Computed values

When TiGe2 (Fddd) is measured, the band gap is 0 eV (metallic, no gap). Calculations on TiGe₂ (space group #139) with PBEsol+DMFT yield a calculated band gap of 0.00 eV. With HSE06, we obtain for TiMoReS₆ (space group #156) a magnetic moment of 0.07 μB/atom. With r²SCAN, we obtain for YAgTe₂ (space group #12) a volume of 31.2 Å³/atom. With PBEsol, we obtain for AgAlZrSe₄ (space group #82) an electron effective mass of 0.73 m_e. Calculations on RbIrSbO6 (space group P312) with vdW-DF-C09 yield a density of states within about 0.2 eV of the Fermi level of 0.693 states/eV per atom, a spin polarisation near the Fermi level of 34.19 % and a largest spin moment on one atom of 0.662 μB. Calculations on Mg₂CdZnO₄ (space group #156) (-1.2% biaxial strain parallel to (0001)) with r²SCAN yield an electron effective mass of 0.31 m_e. Calculations on Cs₂KCrF₆ (space group #225) with PBEsol+SOC yield a largest spin moment on one atom of 2.792 μB and a largest orbital moment on one atom, in size of 0.036 μB. Calculations on Sc4AgZn2Al (space group C2) with r²SCAN yield a volume of 19.2 Å³/atom. Calculations on PdCu₄Ni₂ (space group #2) with HSE06 yield a lowest optical phonon at the zone centre (negative if imaginary) of 128.8 cm⁻¹. Calculations on PtTi4Al5 (space group P4/m) (-1.2% uniaxial strain along [001]) with HSE06 yield a density of states within about 0.2 eV of the Fermi level of 0.348 states/eV per atom. Calculations on W₆Ru₇ (space group #166) with PET-OMat-S (machine-learned potential) (remark: without LO-TO splitting) yield a highest zone-center phonon of 315 cm-1. With r²SCAN0, we obtain for Cu4In2Al2S6TeSe (space group P1) (at 1.5 GPa) a calculated smallest direct gap of 2.852 eV. When CaZrO3 (orthorhombic perovskite, Pnma) at ambient pressure is measured, the refractive index is 2.05 (at 589 nm, least principal value). Calculations on orthorhombic CaZrO3 (space group Pnma) (at 12 GPa) with G0W0+BSE yield a refractive index at 589 nm with excitons of 2.088. Calculations on Cu₃Bi (space group #139) with PBEsol yield a density of states within about 0.2 eV of the Fermi level of 0.331 states/eV per atom, a mean Fermi velocity of 8.887 10⁵ m/s and an energy relative to the P63/mmc structure of 99.96 meV/atom. With HSE06, we obtain for Ni₃Co₂ (space group #65) a volume of 11.2 Å³/atom. With r²SCAN, we obtain for Ga₂PAs (space group #8) (+1% biaxial strain parallel to (010)) a lattice constant a of 13.16 Å, a lattice constant b of 3.911 Å, a lattice constant c of 6.875 Å, a density of 4.677 g/cm³, a mean distance to the nearest neighbour of 2.397 Å and a shortest distance from As to its first shell of neighbours of 2.441 Å.